Calculated properties

r2SCAN+U predicts that TiMnMg14O16 in Pmmm has a net magnetization of 0.0 Bohr magnetons per atom.
r²SCAN predicts that K2AcRu2O7 in I4/mmm has a net magnetization of 0.0 Bohr magnetons per atom.
r2SCAN+U predicts that K3CuCd2F9 in C2/m has a net magnetization of 0.0 Bohr magnetons per atom.
r2SCAN+rVV10 gives Rb3VS3 in P21/c a net magnetization of 0.0 Bohr magnetons per atom.
r2SCAN+U gives Cu4NaF8 in C2/m a net magnetization of 0.2 Bohr magnetons per atom.
r²SCAN predicts that IrMoTi3 in Cmcm has a net magnetization of 0.0 Bohr magnetons per atom.
r²SCAN predicts that AuF4 in Fdd2 has a net magnetization of 0.0 Bohr magnetons per atom.
r2SCAN+rVV10 predicts that Rb2PaAt6 in Fm-3m has a net magnetization of 0.0 Bohr magnetons per atom.
r²SCAN gives La3Fe13B2 in P6/mmm a net magnetization of 1.6 Bohr magnetons per atom.
r²SCAN predicts that TaCuCa2O6 in P2_1/m has a net magnetization of 0.0 Bohr magnetons per atom.
r²SCAN gives Ca3Ba2 in Cmce a net magnetization of 0.0 Bohr magnetons per atom.
Measurements on FeH (ε' (double hcp), P63/mmc) find a saturation moment per atom of 1.1 μB (0 K, approximate, x about 1). r²SCAN predicts that dhcp iron monohydride in P6_3/mmc has a net magnetization of 1.3 Bohr magnetons per atom.
r²SCAN predicts that GaFe14Ti in Cmmm has a net magnetization of 2.1 Bohr magnetons per atom.
r²SCAN gives Sc2MnPdC in P4/mmm a net magnetization of 0.0 Bohr magnetons per atom.
r²SCAN gives In4AuEu in Cmcm a net magnetization of 0.0 Bohr magnetons per atom.
r²SCAN gives AgPtP2O8 in P-1 a net magnetization of 0.1 Bohr magnetons per atom.
r²SCAN predicts that Ni6CoMo2 in C2/m has a net magnetization of 0.0 Bohr magnetons per atom.
r²SCAN predicts that Hg2RbF8 in P-1 has a net magnetization of 0.0 Bohr magnetons per atom.
r2SCAN+rVV10 gives Li2NpSbTe4 in P2/m a net magnetization of 0.0 Bohr magnetons per atom.
Measurements on Fe0.8Ni0.2 (alloy) find a saturation moment per atom of 2.22 μB. r²SCAN predicts that NiFe4 in Fmmm has a net magnetization of 2.3 Bohr magnetons per atom.
r²SCAN gives Rh2MoV5 in Amm2 a net magnetization of 0.1 Bohr magnetons per atom.
r²SCAN predicts that Co3MnYB in P6/mmm has a net magnetization of 0.0 Bohr magnetons per atom.
r²SCAN gives Zn2Mn in P6/mmm a net magnetization of 0.0 Bohr magnetons per atom.
r²SCAN predicts that Fe4VSc in F-43m has a net magnetization of 1.0 Bohr magnetons per atom.
r²SCAN gives Rh2MnTi in Fm-3m a net magnetization of 1.2 Bohr magnetons per atom.
r²SCAN predicts that Pd12MnLa3 in P4/mmm has a net magnetization of 0.0 Bohr magnetons per atom.
r²SCAN predicts that BaRuAs2O8 in P-3 has a net magnetization of 0.2 Bohr magnetons per atom.
r2SCAN+rVV10 gives U2AgK3S6 in C2/m a net magnetization of 0.3 Bohr magnetons per atom.
r2SCAN+U gives Rh3FeZn2O8 in R-3m a net magnetization of 0.0 Bohr magnetons per atom.
r2SCAN+U predicts that NiCs2SF6 in I4/mmm has a net magnetization of 0.0 Bohr magnetons per atom.
r2SCAN+U predicts that copper niobate (CuNb2O6) in C2/m has a net magnetization of 0.0 Bohr magnetons per atom.
r²SCAN predicts that PdNi5Ti6 in C2/m has a net magnetization of 0.0 Bohr magnetons per atom.